First-principles data

In5BN6 (P31m, No. 157) was studied in PBEsol, where its bulk modulus B0 equals 158 GPa.
PtAg3 (Pm-3m, No. 221) was studied in EAM (force field), where its bulk modulus B0 equals 141 GPa.
Within MACE-MPA-0 (machine-learned potential), Y2InPb5 (I4/mmm) is found to have a bulk modulus B0 of 49 GPa.
Sn2GeSi (R3m) was studied in PBEsol, where its bulk modulus B0 equals 57 GPa.